We ran r²SCAN with HSE06 band edges on the Zn_{Al} defect in InAlP2 in P-4m2 (dopant-favourable growth limit, (Δμ_Zn, Δμ_Al) = (-0.2, -1.1) eV with respect to the elements) (remark: not checked against measurements) and found that its E_form at the VBM (q = 0) is 1.00 eV, its E_form at the VBM (q = -1) is 1.11 eV and its defect formation enthalpy with the Fermi energy at midgap is -0.03 eV. We ran r²SCAN with half a core hole on an O atom (of a hydroxyl; neighbours Ga at 1.95 Å (which has 5 O), Ga at 2.03 Å (6 O), In at 2.32 Å (5 O); H at 0.994 Å; 0.99 Å from the defect) at interstitial H (charge +1; as a hydroxyl; nearest metals Ga at 2.5 Å, Ga at 2.6 Å, Ga at 2.6 Å, In at 2.8 Å and In at 2.9 Å) in amorphous In-Ga-O with In:Ga = 2:1 (broadened by 1 eV, energy scale aligned to the experimental peak of ZnO) (remark: not checked against measurements; a learned potential made the glass) and found that its O K-edge σ_abs at peak 1 of 3 is 1.05 Mb, its O K-edge XAS intensity at the top of peak 2 of 3 (as a cross section) is 1.20 Mb and its O K-edge XAS peak height (absolute cross section, 3rd of 3 peaks) is 1.45 Mb. We ran r²SCAN with HSE06 band edges on the P_{O} defect in m-HfO2 (Wyckoff position 4e, coordinated by 3 Hf and 1 O at an average distance of 2.19 Å) (remark: a charge may not be stable; the host's gap may be too narrow; the carriers probably lie mostly on the host's atoms; this method missed its lab check) and found that its (3-/1-) CTL above the VBM is 5.64 eV and its (3-/1-) CTL below the CBM is 0.04 eV. When the reaction Ta-N + CH3OH → Ta-OCH3 + H-N of one molecule with one Ta-N bond in a-Ta3N5 (one site selected for a low-lying product, d(Ta–N) = 1.91 Å, ∠Ta–N–Ta = 95° and 112° involving this bond, attacked Ta with 6 N neighbors, leaving N with 3 Ta) is calculated with PBE0-D3(BJ) on r²SCAN+rVV10 geometries (remark: a learned potential made the glass; the molecule falls apart with no barrier; the attacked bond doesn't fully break), the calculated cell bandgap at the Γ point after the reaction is 2.88 eV. We ran r²SCAN-D4/SMD//B3LYP-D4 on F⁻-mediated splitting of SiF3-OSiH3 (SiO2 model cluster) at its Si–O bond under aqueous conditions (associative attack at 1 molar etchant, with 6 more water molecules included explicitly) (remark: this method missed its lab check) and found that its Gibbs free energy barrier at 25 °C (largest rise from the reactants or any preceding minimum) is 30.1 kJ/mol and its per-bond log10 TST rate (rate in s⁻¹) for 1 M etchant at T = 25 °C is 7.5. We ran DFT (r2SCAN) on an O atom (bonded to 2 Ga and 1 Zn; 3.70 Å from the defect) at two interstitial H from a split H2 (charge 0; as one H on metal and a hydroxyl; the metals nearest to either H are Zn at 1.6 Å, Ga at 2.4 Å, Zn at 2.5 Å, Ga at 2.6 Å and Zn at 2.7 Å) in low-density a-InGaZnO4 (ρ = 5.53 g/cm³) (remark: not checked against measurements; a learned potential made the glass; with the core hole its sign may differ) and found that its initial-state O 1s core-level binding energy shift relative to the O average in the defect-free film is -0.24 eV and its ΔEB(O 1s, initial state) with respect to the same site in the defect-free cell is 0.16 eV. When CH3OH(a) → CH3(a) + OH(a) on chlorine-precovered molybdenum (110) at 5.3 Cl nm⁻² (lateral cell area: 1.12 nm²) is calculated with rev-vdW-DF2 (remark: a structure isn't fully relaxed; a lower path, on which other bonds change too, may exist), the r(C···O) of the scissile bond in the transition structure is 2.19 Å, the TS imaginary mode frequency with a frozen slab (absolute value) is 367 1/cm, the net Bader charge of the adsorbate at the transition state is -0.43 e and the ZPVE correction to the forward barrier height is -0.17 eV. We ran ωB97M-V//ωB97X-D3(BJ) on the prereaction complex for the insertion WBr5(g) + SiF2(g) → W(SiBrF2)Br4(g) (in the doublet electronic state) (remark: not checked against measurements; strong spin-orbit coupling is left out) and found that its ΔH(298 K) relative to separated reactants is -28.2 kJ/mol.